Computed values

At the ωB97M-V//ωB97X-D3(BJ) level, the gas-phase dissociation SiH3(NsBu2)⁺ → SiH2(NsBu2) + H⁺ (remark: not checked against measurements) shows a 0 K dissociation energy of 9.66 eV. At the ωB97M-V//ωB97X-D3(BJ) level, the gas-phase dissociation InH3(NH3)⁺ (in loosely held pieces) → InH3⁺ (as loosely held pieces) + NH3 (remark: not checked against measurements) shows a 0 K dissociation energy of 2.38 eV. According to ωB97M-V//ωB97X-D3(BJ), the gas-phase dissociation acnac⁻ → CH3C(O)CHC(CH3)NCH2⁻ + H (parent molecule: the neutral radical of the 4-methylamino-3-penten-2-onato ligand) (remark: not checked against measurements) has a 0 K dissociation energy of 3.45 eV. According to ωB97M-V//ωB97X-D3(BJ), the gas-phase dissociation SnMe3(dmae)⁻ → SnMe2(dmae) + CH3⁻ (dmae: 2-dimethylaminoethoxo) (remark: not checked against measurements; the ion is at best metastable; a dipole-bound anion wouldn't show in this basis) has a 0 K dissociation energy of 2.32 eV. According to ωB97M-V//ωB97X-D3(BJ), the gas-phase fragmentation [MoH2Cl3]⁺ (rearranged structure) → H⁺ + MoHCl3 (remark: not checked against measurements) has a 0 K dissociation energy of 6.88 eV. According to ωB97M-V//ωB97X-D3(BJ), the gas-phase dissociation GeCl3(dmae)⁻ (rearranged) → GeCl2(dmae) + Cl⁻ (dmae: 2-dimethylaminoethoxo) (remark: not checked against measurements) has a 0 K dissociation energy of 1.53 eV. According to ωB97M-V//ωB97X-D3(BJ), the gas-phase dissociation In(NHMe)3⁻ → In(NHMe)2 + NHMe⁻ (remark: not checked against measurements) has a 0 K dissociation energy of 2.84 eV. According to ωB97M-V//ωB97X-D3(BJ), the gas-phase dissociation ZrF3(NMe2)⁺ → ZrF2(NMe2)⁺ + F (remark: not checked against measurements) has a 0 K dissociation energy of 4.87 eV. According to ωB97M-V//ωB97X-D3(BJ), the gas-phase dissociation Sr(OH)2⁻ → Sr(OH)⁻ + OH (remark: not checked against measurements) has a 0 K dissociation energy of 4.02 eV. At the ωB97M-V//ωB97X-D3(BJ) level, the gas-phase dissociation SnCl3(dmae)⁻ → SnCl2(dmae) + Cl⁻ (dmae: 2-dimethylaminoethoxo) (remark: not checked against measurements) shows a 0 K dissociation energy of 1.81 eV. According to ωB97M-V//ωB97X-D3(BJ), the fragmentation of gaseous MoOF⁺ to MoF⁺ and a neutral O atom (remark: not checked against measurements; unsure, as CCSD(T) disagrees) has a 0 K dissociation energy of 5.79 eV. At the ωB97M-V//ωB97X-D3(BJ) level, the reaction SeOCl⁺(g) → SeO(g) + Cl⁺(g) (remark: not checked against measurements) shows a 0 K dissociation energy of 5.71 eV. At the ωB97M-V//ωB97X-D3(BJ) level, the gas-phase reaction HfOI⁻ → HfI⁻ + O (remark: not checked against measurements) shows a 0 K dissociation energy of 8.74 eV. According to ωB97M-V//ωB97X-D3(BJ), the gas-phase dissociation GeHF3⁻ → GeHF2 + F⁻ (remark: not checked against measurements) has a 0 K dissociation energy of 2.72 eV. According to ωB97M-V//ωB97X-D3(BJ), the gas-phase dissociation Sn(SiH3)2⁺ (rearranged) → Sn(SiH3)⁺ + SiH3 (remark: not checked against measurements) has a 0 K dissociation energy of 1.95 eV. According to ωB97M-V//ωB97X-D3(BJ), the gas-phase dissociation Ir(OAc)3⁺ → Ir(OAc)2 + OAc⁺ (rearranged) (remark: not checked against measurements) has a 0 K dissociation energy of 3.05 eV. According to ωB97M-V//ωB97X-D3(BJ), the gas-phase dissociation Hf(vinyl)Cl3⁺ → HfCl3 + C2H3⁺ (remark: not checked against measurements) has a 0 K dissociation energy of 2.76 eV. According to ωB97M-V//ωB97X-D3(BJ), the gas-phase dissociation As(OMe)⁺ → As + OCH3⁺ (rearranged) (remark: not checked against measurements) has a 0 K dissociation energy of 1.92 eV. At the ωB97M-V//ωB97X-D3(BJ) level, gas-phase bond cleavage in HfCl3(OCH2CF3)⁻ yielding HfCl2(OCH2CF3) + Cl⁻ (remark: not checked against measurements) shows a 0 K dissociation energy of 2.65 eV. According to ωB97M-V//ωB97X-D3(BJ), loss of NH3⁺ from gaseous SiF(NH3)⁺ to leave neutral SiF (remark: not checked against measurements) has a 0 K dissociation energy of 5.08 eV. According to ωB97M-V//ωB97X-D3(BJ), the gas-phase dissociation GeH3(OtBu)⁺ → GeH3 + OtBu⁺ (rearranged) (remark: not checked against measurements) has a 0 K dissociation energy of 0.48 eV. At the ωB97M-V//ωB97X-D3(BJ) level, the gas-phase dissociation Zn(NMe2)2⁻ → Zn(NMe2)⁻ + NMe2 (remark: not checked against measurements; the ion is at best metastable) shows a 0 K dissociation energy of 1.52 eV. According to ωB97M-V//ωB97X-D3(BJ), the gas-phase dissociation Ni(MeCp)(allyl)⁺ (rearranged) → Ni(allyl)⁺ + MeCp (remark: not checked against measurements) has a 0 K dissociation energy of 3.82 eV. According to ωB97M-V//ωB97X-D3(BJ), gas-phase bond cleavage in SnH2Cl⁻ yielding SnHCl + H⁻ (remark: not checked against measurements) has a 0 K dissociation energy of 3.38 eV. At the ωB97M-V//ωB97X-D3(BJ) level, the fragmentation of gaseous HfCl2I⁺ to HfCl2⁺ and a neutral I atom (remark: not checked against measurements) shows a 0 K dissociation energy of 3.45 eV. According to ωB97M-V//ωB97X-D3(BJ), the gas-phase dissociation La(OMe)⁻ → La + OCH3⁻ (remark: not checked against measurements; an atom's spin-orbit lowering may be too small) has a 0 K dissociation energy of 3.77 eV. According to ωB97M-V//ωB97X-D3(BJ), gas-phase bond cleavage in SO2I2⁻ yielding SOI2 + O⁻ (remark: not checked against measurements) has a 0 K dissociation energy of 6.00 eV. According to ωB97M-V//ωB97X-D3(BJ), the gas-phase reaction LaCl3(NH3)⁻ → LaCl2(NH3)⁻ + Cl (remark: not checked against measurements) has a 0 K dissociation energy of 5.42 eV. According to ωB97M-V//ωB97X-D3(BJ), the gas-phase dissociation Mo(PhEt)(CO)⁺ → Mo(PhEt)⁺ + CO (PhEt: ethylbenzene) (remark: not checked against measurements) has a 0 K dissociation energy of 1.48 eV. At the ωB97M-V//ωB97X-D3(BJ) level, gas-phase bond cleavage in GaF(OH)⁻ yielding Ga(OH) + F⁻ (remark: not checked against measurements) shows a 0 K dissociation energy of 2.31 eV. At the ωB97M-V//ωB97X-D3(BJ) level, the fragmentation of gaseous BCl(OH)2⁺ to B(OH)2⁺ and a neutral Cl atom (remark: not checked against measurements) shows a 0 K dissociation energy of 0.55 eV. At the ωB97M-V//ωB97X-D3(BJ) level, the fragmentation of gaseous SbOF2⁺ to SbF2⁺ and a neutral O atom (remark: not checked against measurements; a ground state's spin is unsure) shows a 0 K dissociation energy of 0.69 eV.